Computed values

CuYOSe [P4/nmm, no. 129] was studied in r2SCAN meta-GGA, where its Pugh ratio (K/G) equals 2.31, its longitudinal wave velocity equals 4.78 km/s, its speed of sound (transverse waves) equals 2.50 km/s, its mean sound velocity vm equals 2.80 km/s, its ΘD equals 328 K and its glass limit of κ_lat equals 0.84 W m-1 K-1.

C16H28N2O5 [P1] was studied in r2SCAN+rVV10, where its Pugh ratio (K/G) equals 1.97, its longitudinal wave velocity equals 4.14 km/s, its speed of sound (transverse waves) equals 2.28 km/s, its mean sound velocity vm equals 2.54 km/s, its ΘD equals 375 K and its glass limit of κ_lat equals 1.2 W m-1 K-1.